Formula, Space group, Theory, Formation energy from the elements [eV/atom]
CuMnVO₆, P2₁/m, r²SCAN+U, -1.56
BaPb(CN₂)₂, R-3m, DFT (r2SCAN), -0.41